With r²SCAN on r²SCAN+rVV10 geometries, we obtain for a slab model of the monoclinic HfO2 (-111) surface (P21/c, free-standing, 5 cation layers) (4 H2O adsorbed on each surface per 44 Å² cell) (remark: not checked against measurements) an E_form from bulk monoclinic P21/c and free molecular H2O at 0 K of -115.5 meV per cation.
With one-shot HSE06 on r²SCAN+rVV10 orbitals and geometries, we obtain for a free-standing (101) film of 5 cation layers cut from tetragonal (P42/nmc) Hf0.5Zr0.5O2 (indexed on a 3.6 × 3.6 × 5.2 Å cell, Hf and Zr in alternate planes, with 4 H2O taken up on each face per 45 Å² cell) (remark: not checked against measurements; it may have no barrier to the lower form; only metastable) an E_form from bulk monoclinic P21/c and free molecular H2O at 0 K of 76.0 meV per cation.
With one-shot HSE06 on r²SCAN+rVV10 orbitals and geometries, we obtain for a Pbcn ZrO2 (110) slab in vacuum (4 cation layers) (Miller indices referred to a 5.0 × 5.6 × 5.2 Å cell, 3 H2O adsorbed per 39 Å² surface cell on each side) (remark: not checked against measurements; the Pbcn crystal isn't quite a minimum; it may have no barrier to the lower form; only metastable) an E_form from bulk monoclinic P21/c and free molecular H2O at 0 K of 49.5 meV per cation.